With r²SCAN+rVV10, we obtain for C28H20N2O4 (C2/c) (at 3 GPa) a calculated smallest direct gap of 1.343 eV.
With PET-OMAD-S (machine-learned potential), we obtain for rhombohedral Hf2ScN (R3m, no. 160) an elastic constant C44 of 46.01 GPa, a Poisson's ratio (Hill average) of 0.276, a longitudinal speed of sound in a polycrystal of 4.391 km/s, a transverse speed of sound in a polycrystal of 2.444 km/s and an elastic Debye temperature of 314.1 K.
Calculations on C6H14Cl2N2O2Zn (P-1) with rVV10 yield a longest distance from Zn to its first shell of neighbours of 2.281 Å.
With r²SCAN, we obtain for trigonal RbMgCrCl6 (P312, no. 149) (spins alternating (10-10) planes) a largest spin moment on one atom of 2.946 μB and an energy relative to the ferromagnetic start of 0.19 meV per Cr atom.
Calculations on CsClF6 (R-3) with r²SCAN (remark: doubtful) yield a hole mass (harmonic mean over directions) of 4.207 m_e.
Calculations on VCo2Si (Fm-3m) with PBEsol+DMFT yield a largest lasting moment of a d shell in the paramagnet of 0.532 μB, a largest instantaneous moment of a d shell of 1.834 μB and a mass enhancement of the quasiparticles of 1.848.
Calculations on fcc Ar (Fm-3m) with PET-OMat-S+D3(BJ) (machine-learned potential) yield a volume of 39 Å³ per atom.
With MACE-MPA-0 (machine-learned potential), we obtain for Ni3Pd (Imm2) a volume of 12 Å³ per atom.
With PBEsol, we obtain for tetragonal YO2 (P42/mnm, no. 136) a reflectance at 589 nm of 59.72 %, a refractive index at 589 nm of 0.381, an extinction coefficient at 589 nm of 1.369, a refractive index at 193 nm of 2.436 and an extinction coefficient at 193 nm of 0.191.
Calculations on tetragonal Ba2Zn7Tl (P-4m2, no. 115) with vdW-DF-C09 yield a density of states within about 0.2 eV of the Fermi level of 0.647 states/eV per atom.
With r²SCAN+D3(BJ), we obtain for C12H10Cl2CdN2O4 (P-1) a volume of 11 Å³ per atom.
With r²SCAN, we obtain for tetragonal Co2PdGeSi2 (P4/mmm, no. 123) (at 6 GPa) a reflectance at 589 nm of 52.77 %, a refractive index at 589 nm of 2.518, an extinction coefficient at 589 nm of 2.991, a refractive index at 193 nm of 2.708 and an extinction coefficient at 193 nm of 2.629.
With PBEsol, we obtain for rhombohedral Mg4Rh2NiAu (R-3m, no. 166) a density of states within about 0.2 eV of the Fermi level of 0.235 states/eV per atom.
Calculations on WMo2Ni (P4/mmm) with EAM (force field) (remark: without LO-TO splitting) yield a highest zone-center phonon of 203 cm⁻¹.
With HSE06, we obtain for trigonal Cd4Zn2S3Te3 (P3m1, no. 156) a calculated smallest direct gap of 0.995 eV and a hole mass (harmonic mean over directions) of 0.357 m_e.
Calculations on orthorhombic HgBrI (Cmc21, no. 36) (at 1 GPa) with SG4 yield a median energy of the optical transitions of 5.301 eV.
With LAK, we obtain for BaCaCdAs2 (Cmc21) (remark: doubtful: it includes the strain energy of another functional's geometry) a formation energy of -1.1 eV per atom.
Calculations on rhombohedral PdNi5Te6Se2 (R3m, no. 160) (+1% biaxial strain in the (0001) plane) with SevenNet-0 (machine-learned potential) yield a volume of 22 Å³ per atom.
With PBEsol, we obtain for orthorhombic Mg4CuS5 (Immm, no. 71) a volume of 17 Å³ per atom.
With WC, we obtain for monoclinic AlBiO3 (C2/m, no. 12) (on the lattice of ScBiO3) an electron effective mass of 1.11 electron masses.
With SOGGA, we obtain for monoclinic Ba2Ag2Zn4GaPb (C2, no. 5) (-2.4% uniaxial strain along [010]) a calculated band gap of 0.0 eV.
With vdW-DF-C09, we obtain for monoclinic Ag5SbSe4 (C2/m, no. 12) (on the lattice of Ag5SbTe4) a calculated band gap of 0.0 eV.
Calculations on tetragonal Ir3Pt2Al5 (P4/mmm, no. 123) (-2% biaxial strain in the (001) plane) with PBEsol yield a volume of 14 Å³ per atom.
With PBEsol, we obtain for Zn2InSn2 (I4/mmm) a formation energy of 0.1 eV per atom.